First-principles data

Within r²SCAN, Sc2Ir5P2 (P4/mmm) is found to have a ρ of 13.66 g/cm3, a cohesive energy E_c of 6.58 eV/atom and a DOS at E_F of 0.327 per eV per atom.
Within r²SCAN, Li1 O2 Ta1 (P6_3/mmc) is found to have a ρ of 9.42 g/cm3, an energy relative to competing phases of 56 meV per atom and a cohesive energy E_c of 6.33 eV/atom.
Ba1 Bi1 In1 (P-3m1) was studied in r2SCAN+rVV10, where its ρ equals 6.86 g/cm3, its energy relative to competing phases equals 55 meV per atom, its cohesive energy E_c equals 3.23 eV/atom and its DOS at E_F equals 0.02 per eV per atom.
Al1 F7 Hf1 (Cmme) was studied in r²SCAN, where its ρ equals 5.54 g/cm3, its energy relative to competing phases equals 38 meV per atom and its cohesive energy E_c equals 5.74 eV/atom.
Within r²SCAN, Cl3 K1 (Pnnm) is found to have a ρ of 2.02 g/cm3, an energy relative to competing phases of 10 meV per atom and a cohesive energy E_c of 2.38 eV/atom.
C1 Fe1 Nb2 (P6_3/mmc) was studied in r²SCAN, where its ρ equals 7.55 g/cm3, its energy relative to competing phases equals 250 meV per atom, its cohesive energy E_c equals 6.48 eV/atom and its DOS at E_F equals 0.55 per eV per atom.
Within r2SCAN+rVV10, Ba1 Li2 Se4 Sn1 (I-42m) is found to have a ρ of 4.54 g/cm3, an energy relative to competing phases of -35 meV per atom and a cohesive energy E_c of 3.83 eV/atom.
Within r2SCAN+rVV10, K1 Mo2 Na1 O7 (P2_1) is found to have a ρ of 4.03 g/cm3, an energy relative to competing phases of 24 meV per atom and a cohesive energy E_c of 5.31 eV/atom.
Ca1 O2 Se1 (P1) was studied in optB86b-vdW, where its ρ equals 3.88 g/cm3 and its energy relative to competing phases equals 94 meV per atom.
Na1 Nb1 Te2 (R3m) was studied in r²SCAN, where its ρ equals 6.04 g/cm3, its energy relative to competing phases equals 17 meV per atom and its cohesive energy E_c equals 3.77 eV/atom.
Within r2SCAN+rVV10, Y2ZnSe4 spinel is found to have a ρ of 5.00 g/cm3, an energy relative to competing phases of 47 meV per atom and a cohesive energy E_c of 4.78 eV/atom.
Within r²SCAN, palmierite-type Ba3V2O8 is found to have a ρ of 5.16 g/cm3, an energy relative to competing phases of -141 meV per atom and a cohesive energy E_c of 6.08 eV/atom. Experiment gives it a density of 5.14 g/cm³ (hexagonal, 298 K).
Au2 Rb1 Sb2 Sr1 (P-6m2) was studied in r2SCAN+rVV10, where its ρ equals 7.25 g/cm3, its energy relative to competing phases equals 10 meV per atom, its cohesive energy E_c equals 3.39 eV/atom and its DOS at E_F equals 0.34 per eV per atom.
Li6B3Sb (C2/m) was studied in r²SCAN, where its ρ equals 2.33 g/cm3, its energy relative to competing phases equals 56 meV per atom, its cohesive energy E_c equals 3.44 eV/atom and its DOS at E_F equals 0.10 per eV per atom.
O4 Pb1 S1 (I4_1/a) was studied in GGA-PBEsol, where its ρ equals 6.39 g/cm3. In experiments on O4 Pb1 S1 (anglesite, Pnma), the density is 6.38 g/cm³.
Within r²SCAN, SbAsOS2 (P21/c) is found to have a ρ of 4.33 g/cm3, an energy relative to competing phases of 42 meV per atom and a cohesive energy E_c of 3.40 eV/atom.
Within rev-vdW-DF2, wurtzite InP (P63mc) is found to have a ρ of 4.65 g/cm3 and an energy relative to competing phases of 6 meV per atom. As measured, InP (F-43m) has a density of 4.78 g/cm³ (single crystal, 298 K).
Cs2Ge2O3 (I213) was studied in r²SCAN, where its ρ equals 4.77 g/cm3, its energy relative to competing phases equals 62 meV per atom and its cohesive energy E_c equals 4.08 eV/atom.
Ag2 Ge1 Mo1 O6 (R3) was studied in r²SCAN, where its ρ equals 6.37 g/cm3, its energy relative to competing phases equals 89 meV per atom and its cohesive energy E_c equals 4.61 eV/atom.
Within r²SCAN, Cs1 O6 Ta1 Te1 (P312) is found to have a ρ of 5.41 g/cm3, an energy relative to competing phases of 106 meV per atom and a cohesive energy E_c of 5.17 eV/atom.
Ca1 P2 Sn2 (R-3m) was studied in r2SCAN+rVV10, where its ρ equals 4.65 g/cm3, its energy relative to competing phases equals -33 meV per atom, its cohesive energy E_c equals 3.86 eV/atom and its DOS at E_F equals 0.08 per eV per atom.
Cr1 Pb1 Se2 (Cmcm) was studied in r²SCAN, where its ρ equals 6.58 g/cm3, its energy relative to competing phases equals 157 meV per atom and its cohesive energy E_c equals 3.39 eV/atom.
Within r²SCAN, MnCoAs (Pnma) is found to have a ρ of 7.87 g/cm3, an energy relative to competing phases of 37 meV per atom, a cohesive energy E_c of 3.90 eV/atom and a DOS at E_F of 0.26 per eV per atom.
Ca3Tb2Si3O12 (Ia-3d) was studied in r²SCAN, where its ρ equals 4.77 g/cm3 and its energy relative to competing phases equals 30 meV per atom.